First-principles data

formula, space group, system, functional, remark, result, measured
TiAl₅, No. 12, -, DFT (LDA), -, density of states within about 0.4 eV of the Fermi energy 0.636 states/eV per atom, -
EuIn4, -, "(110) film, about 9 Å thick, with Mg for the outermost In", HISS, -, total magnetic moment per atom 1.44 Bohr magnetons per atom, -
SnGe₇Se₃Te₅, No. 6, "P substituting for Te (site 2 of 5), sublattice concentration 1/10", SG4, doubtful: it includes the strain energy of another functional's geometry, ΔE_sub 0.32 eV, -
SrPtZn, Pnma, -, SevenNet-l3i5 (machine-learned potential), -, bulk modulus B_0 68 GPa, -
FeCo₂(001) surface, No. 12, 7.9 Å thick, DFT-PBEsol, -, work function Φ 4.39 eV, -
VMnFeGa, No. 216, -, DFT-PBEsol, without LO-TO splitting, highest Γ-point phonon frequency 282 cm^-1, -
Y₄PtCu₃, No. 25, -, DFT (r2SCAN), -, bulk modulus B_0 79 GPa, -
TlHfS2F, P21/m, "(010) surface, 5.5 Å film", HSE12, -, valence band maximum below the vacuum level 6.07 eV, -
Sc₅SiSe₄S, No. 12, -, DFT-PBEsol, -, formation energy -1.61 eV per atom, -
Ru₂GeSn(110) surface, No. 123, 4.4 Å thick, DFT (r2SCAN), -, work function Φ 4.64 eV, -
TiSi₃C₄, No. 38, "Nb substituting for Ti, sublattice concentration 1/6", hybrid DFT (HSE06), "doubtful: a missing or small moment may come from starting with too little spin, or none", ΔE_sub 1.99 eV, -
Tl2SnO3, Pnma, "neutral Li interstitial, 48-atom cell", DFT (r2SCAN), -, largest displacement magnitude among host-lattice atoms 0.990 angstrom, -
Sr2N2I, P-1, "Na substituting for Sr, 1 in 12", r²SCAN+SOC, -, density of states within about 0.4 eV of the Fermi energy 0.411 states/eV per atom, -
NaLiZnSe₂(110) surface, No. 12, 7.6 Å thick, DFT-PBEsol, -, valence band maximum below the vacuum level 5.27 eV, -
Cd₂Zn₄S₃Se₃, No. 156, "Te substituting for S (site 1 of 3), sublattice concentration 1/12", MACE-MPA-0+D3(BJ) (machine-learned potential), -, ΔE_sub 0.81 eV, -
Mg₃MoO₆, No. 148, "neutral H interstitial defect, relative to the pure elements, supercell of 40 atoms", vdW-DF, doubtful: it includes the strain energy of another functional's geometry, formation energy 0.72 eV, -
AgCu₃Zn₄, No. 123, "Cd substituting for Cu (site 3 of 3), sublattice concentration 1/12", DFT (r2SCAN), -, density of states within about 0.4 eV of the Fermi energy 0.241 states/eV per atom, -
Al₄TiGeO₁₀, No. 38, "N substituting for O (next to 2 Al and 1 Ti), sublattice concentration 1/30", DFT-PBEsol, -, net spin magnetic moment per cell 1 μ_B; maximum local spin moment 0.523 μ_B, -
CdIn₂SeTe₃, No. 1, "Zr substituting for In (site 1 of 2), sublattice concentration 1/10", r²SCAN+D3(BJ)-ATM, -, net spin magnetic moment per cell 1 μ_B; maximum local spin moment 0.494 μ_B, -
Ba₂SiO₄, No. 11, -, MACE-MPA-0 (machine-learned potential), -, formation energy -3.06 eV per atom, "Ba2SiO4 (orthorhombic, Pnma): formation enthalpy = -2272.3 kJ/mol (298 K)"
TeSe₂, No. 5, "2D slab, 2-layer", GW (G₀W₀@r²SCAN), -, computed E_gap 2.59 eV, -
InGaNAs, No. 8, -, r²SCAN+rVV10, -, density of states within about 0.4 eV of the Fermi energy 0.109 states/eV per atom, -
Mg₂La₂Sb₂N(100) surface, No. 139, 9.1 Å thick, hybrid DFT (HSE06), -, computed E_gap 0.17 eV, -
D022 VAl₃, No. 139, "Mn substituting for Al (site 1 of 2), x_Mn = 3.7%", hybrid DFT (HSE06), "doubtful: the average over energy may be far from the value at the Fermi level itself, and can even change the other way", density of states within about 0.4 eV of the Fermi energy 0.158 states/eV per atom, -